Task: estimate the transition-state theory on r²SCAN+rVV10 result for dichlorobis(cyclopentadienyl)hafnium adsorbed on a full inhibitor layer of butanethiol (bound by BuSH + OH* → C4H9S* + H2O; 3.3 per nm²) on a-HfO2 slab with 6.7 surface OH per nm² (1.19 nm² cell) (remark: not checked against measurements; one patch of a glass that a learned potential made; with estimated vibrations).
Answer: kB T² d ln k_des/dT for molecular desorption at 250 °C 0.72 eV, log10 of the desorption prefactor of the molecularly adsorbed species in s⁻¹ at 250 °C 17.6, lg(k_des/s⁻¹), molecular desorption, T = 150 °C 9.1, lg(k_des/s⁻¹), molecular desorption, T = 250 °C 10.7 and lg(k_des/s⁻¹), molecular desorption, T = 350 °C 11.8

Task: estimate the transition-state theory on ωB97M(2)//PBE0-D3(BJ) result for the gas-phase reaction Ta(NEt2)5 + NH3 → Ta(NH2)(NEt2)4 + HNEt2 (remark: not checked against measurements; the barrier from the reactants' complex may be much higher).
Answer: common logarithm of the pseudo-unimolecular rate constant in s⁻¹ at 200 °C with the co-reactant at 100 Pa -2.5, common logarithm of the pseudo-unimolecular rate constant in s⁻¹ at 300 °C with the co-reactant at 100 Pa -1.8 and common logarithm of the pseudo-unimolecular rate constant in s⁻¹ at 400 °C with the co-reactant at 100 Pa -1.2

Q: What does r²SCAN ΔSCF on r²SCAN+rVV10 geometries give for an N atom (in C4H11N2, which has no bond to the surface; bonded to H and 2 C; donating an H bond to O; N-C 1.32 to 1.46 Å) of reacted N,N'-dimethylacetamidine (turned into C4H11N2 (with H from the slab, with no bond to the surface)) on α-cristobalite SiO2(101) surface with 4.9 single silanol groups per nm² (coverage 0.61 per nm²) (remark: not checked against measurements; other products may be lower)?
A: The core-level N 1s binding-energy shift (relative to N bonded to H and 2 C in gaseous HMe-amd) is 0.66 eV, the initial-state part of the N 1s shift (relative to N bonded to H and 2 C in gaseous HMe-amd) is 1.62 eV and the final-state (screening) part of the N 1s shift (relative to N bonded to H and 2 C in gaseous HMe-amd) is -0.96 eV.

Q: What does optB88-vdW//rev-vdW-DF2 give for BN(C(CH3)(NCH3))(CH3)(ads) on Ni(111) (remark: the same calculation in rev-vdW-DF2 missed its lab check)?
A: The formation energy ΔEf with respect to gaseous BH3, NH3, CH4 and H2 is 1.26 eV.

Q: What does ωB97X-D3(BJ) give for gaseous FeCp(SiH3)(CO)2 (name: dicarbonyl(cyclopentadienyl)(silyl)iron)?
A: The Hirshfeld atomic charge of Fe is -0.03 e, the total Hirshfeld charge of the cyclopentadienyl group is 0.15 e, the Hirshfeld charge of the silyl group is -0.11 e and the charge per CO ligand (Hirshfeld) is -0.01 e.

Task: estimate the RPBE ΔSCF on r²SCAN+rVV10 geometries result for an O atom (in OH; bonded to H, and to 3 Ru of the surface) of reacted atomic O (turned into OH (with H from the slab, on Ru)) on (0001) surface of ruthenium with every fcc hollow occupied by one hydrogen atom (coverage 0.99 per nm²) (remark: other products may be lower).
Answer: O 1s core-level binding energy relative to EF (calibrated against one experimental peak) 531.41 eV

Q: What does PBE0-D3(BJ)//ωB97X-D3(BJ) give for the gas-phase dissociative ionization e⁻ + Ta(NtBu)(NH2)2 → Ta(NtBu)(NH2) + NH2⁺ + 2 e⁻ (remark: not checked against measurements)?
A: The thermochemical reaction threshold ΔE(0 K) is 15.60 eV.

Q: What does rev-vdW-DF2 give for the elementary step SiH2Cl2* → SiH2Cl* + Cl* at the Co/Si-terminated (100) surface of CoSi (remark: this method missed its lab check; it probably has a faster way to split)?
A: The energy barrier for the surface reaction from the adsorbed initial state is 0.42 eV and the ETS − E(gas-phase reactant) is -1.24 eV.

Task: estimate the rev-vdW-DF2 result for O adatom on Al/Ni-terminated NiAl(110).
Answer: minimum adsorbate–surface O–Al distance 1.81 angstrom and minimum adsorbate–surface O–Ni distance 1.99 angstrom

Q: What does DFT (r2SCAN) give for a lattice vacancy in bcc tungsten (remark: the same calculation in PBEsol missed its lab check)?
A: The trace of the relaxation volume tensor is -5.8 Å3, the strain derivative of the formation energy under tensile biaxial strain in the (110) plane is 137 meV/% and the dE_f/dε (uniaxial stress ∥ [100], tensile ε > 0) is 54 meV/%.

Task: estimate the PBE0-D3(BJ)//ωB97X-D3(BJ) result for the gas-phase ion-pair formation e⁻ + C4F10 → n-C3F7⁻ + CF3⁺ + e⁻ (parent molecule: decafluorobutane) (remark: not checked against measurements).
Answer: thermochemical reaction threshold ΔE(0 K) 10.94 eV

Task: estimate the scalar-relativistic r²SCAN result for a pair of neutral N and Te atoms in vacuum (lowest electronic state found).
Answer: E(HOMO) at a distance of 0.45 Å -3.56 eV, E(HOMO) at a distance of 0.5 Å -3.31 eV, E(HOMO) at a distance of 0.6 Å -2.82 eV, E(HOMO) at a distance of 0.7 Å -2.37 eV, E(HOMO) at a distance of 0.8 Å -2.81 eV and E(HOMO) at a distance of 0.9 Å -3.73 eV

Q: What does ωB97X-D3(BJ) give for gaseous HfF4(NCMe)⁻ (doublet, anion of: (acetonitrile)tetrafluorohafnium)?
A: The maximum Hirshfeld spin population on a single F atom is 0.01 and the Hirshfeld spin population on the acetonitrile ligand is 0.90.

Task: estimate the TASK on r²SCAN geometries result for bulk GaAs (F-43m) in which 3.7% of the gallium sites are occupied by tin (impurity density 8.1×10²⁰ cm⁻³) (periodic array of neutral dopants, at the undoped r2SCAN lattice, no spin-orbit coupling) (remark: the same calculation in HSE06 missed its lab check).
Answer: optical band gap widening of the undoped host with the same number of electrons in the rigid-band model 0.763 eV, m*_opt (undoped host, rigid bands, same electron concentration) 0.214 m_e and unscreened free-carrier plasma energy from rigid filling of the undoped host's conduction bands to the same electron concentration 2.29 eV

Q: What does r²SCAN ΔSCF on r²SCAN+rVV10 geometries give for a C atom (in C4H10Ga; bonded to 3 H and C; C-C 1.53 Å) of reacted GaEt3 (split into C4H10Ga (on Mo) and C2H5 (on Mo)) on uncovered (110) face of molybdenum (coverage 0.89 per nm²) (remark: not checked against measurements; other products may be lower; a charge-transfer final state, so the main line may lie higher)?
A: The C 1s CLS (reference: C bonded to 3 H and C in gas-phase Et3Ga, work function φ of the adsorbate-free surface added) is -1.01 eV and the final-state (screening) part of the C 1s shift (relative to C bonded to 3 H and C in gaseous GaEt3, after adding the adsorbate-free surface's work function) is -1.82 eV.

Task: estimate the ωB97M-V//r²SCAN+rVV10 result for the reaction Hf-N-H* + Si2Cl6 → Hf-N-Si(SiCl3)Cl2* + HCl (next cycle's ligand exchange; following N-H* + HfCl4 → N-HfCl3* + HCl and then N-HfCl3* + NH3 → N-HfCl2(NH2)* + HCl and then N-HfCl2(NH2)* + NH3 → N-HfCl(NH2)2* + HCl and then N-HfCl(NH2)2* + NH3 → N-Hf(NH2)3* + HCl; the grafted Hf is bonded to one N and two NH2 of the surface; SiCl3 = trichlorosilyl) on β-Si3N4(0001) surface with 6.0 NH2/nm² and 6.0 NH/nm² (1.50 nm² cell) (remark: r2SCAN+rVV10 missed its lab check on barriers; a higher saddle may lie on the way; a lower path may exist).
Answer: activation barrier from the adsorbed state 0.57 eV, transition state energy with respect to the isolated reactants -1.37 eV, reverse barrier from an intermediate 0.10 eV and overall energy barrier including desorption (largest rise from any state to a later one) 1.20 eV

Q: What does DFT (PBEsol) give for a silicon monovacancy in alpha-molybdenum disilicide in I4/mmm (remark: not checked against measurements)?
A: The ΔEf at a hydrostatic volume change ΔV/V0 = -1.5% is -72 meV, the ΔEf at a hydrostatic volume change ΔV/V0 = +1.5% is 63 meV, the change in defect formation energy at -2% biaxial strain in the (001) plane is -571 meV, the change in defect formation energy at +2% biaxial strain in the (001) plane is 428 meV, the strain-induced shift in formation energy, uniaxial stress along [100], ε = -1% is -118 meV and the strain-induced shift in formation energy, uniaxial stress along [100], ε = +1% is 68 meV.

Q: What does harmonic transition-state theory on RPBE//rev-vdW-DF2 give for CH2N* → CH2* + N* on the Hf/N-terminated HfN(100) surface (remark: the program warned about an electronic state)?
A: The log10(kf/s⁻¹) at 200 °C is -9.0, the log10(kf/s⁻¹) at 300 °C is -5.5, the log10(kf/s⁻¹) at 400 °C is -3.0 and the lg(k_rev/s⁻¹) at 300 °C, site-normalised, unit coverages is 7.0.

Q: What does r²SCAN+rVV10 give for a freestanding (011)-oriented ZrO2 thin film 8 cation layers thick, cut from the ferroelectric orthorhombic Pca2_1 phase (polar axis c, with 1 × (Cl⁻ added on the positive face and H⁺ added on the negative face) per 38 Å² cell) (remark: not checked against measurements)?
A: The average M–O_2c bond length on the negative polar face is 2.07 angstrom, the Bader charge averaged over O atoms bound to 2 cations on the face with negative polarization charge is -1.31 e, the average M–O_3c bond length on the negative polar face is 2.13 angstrom, the Bader charge averaged over O atoms bound to 3 cations on the face with negative polarization charge is -1.32 e, the average cation–OH bond length for 2-fold coordinated OH on the negative polar surface is 2.22 angstrom and the mean Bader charge of μ_2-OH on the face at the negative end of the polarization is -0.72 e.

Q: What does DFT (PBEsol) give for vacancies created by randomly removing Ca atoms in Al-Ca compound Al4Ca in I4/mmm (6.0 per 100 lattice sites, or 30% of the Ca sites) (remark: a cell changed shape, which a film might not allow)?
A: The atomic RMSD from ideal lattice sites is 0.11 angstrom and the largest principal strain against the perfect crystal at equal volume (in any cell, uncertain by up to 2 points) is 3.7 %.

Q: What does r²SCAN with spin–orbit coupling + Boltzmann transport with a constant relaxation time give for hafnium silicide (Hf3Si2) in P4/mbm (r2SCAN structure) (remark: the same calculation in r2SCAN missed its lab check on Hall coefficients for a constant mean free path; a component's sign depends on the scattering that is assumed)?
A: The ordinary RH at 295 K (H ∥ a, low-field limit, negative if electron-like) is -0.636 ×10⁻¹⁰ m³/C, the initial slope dρ_H/dB of the ordinary Hall resistivity at 295 K for B ∥ c (negative if electron-like) is 1.56 ×10⁻¹⁰ m³/C and the 295 K ordinary Hall coeff. (low field, avg. over directions, − for electrons, + for holes) is 0.096 ×10⁻¹⁰ m³/C.

Task: estimate the scalar-relativistic ωB97M-V result for a pair of neutral Ga and Te atoms in vacuum (lowest electronic state found, head-on collision, by centre-of-mass energy) (remark: not checked against measurements).
Answer: apsis of the collision at 1 eV 1.872 angstrom, apsis of the collision at 3 eV 1.789 angstrom, apsis of the collision at 10 eV 1.617 angstrom, apsis of the collision at 30 eV 1.394 angstrom, apsis of the collision at 100 eV 1.121 angstrom and apsis of the collision at 300 eV 0.890 angstrom

Q: What does hybrid DFT (HSE06) give for germanium-doped tetragonal Hf0.5Zr0.5O2 (P42/nmc) with 3.12% of cation sites taken by Ge and 3.12% of O sites empty without charge compensation (stress-free, one quasi-random Zr16Hf15GeO62 cell) (remark: the same calculation in r2SCAN+rVV10 missed its lab check; the tetragonal cell is distorted, and is tetragonal only on average; linear only in small fields; functionals disagree widely)?
A: The average clamped static dielectric constant is 42.3, the minimum principal static dielectric constant (clamped, constant strain) is 19.7, the ε2^S (static, ε1^S ≤ ε2^S ≤ ε3^S, principal values) is 45.1 and the largest eigenvalue of the static dielectric tensor at fixed strain is 62.2.

Q: What does rev-vdW-DF2 with HSE06 band edges give for lithium replacing gallium in zinc-blende gallium(III) arsenide (with the pure elements as reservoirs) (remark: not checked against measurements)?
A: The formation energy with the Fermi level at midgap is 0.56 eV and the equilibrium charge state for a mid-gap Fermi level is -2 e.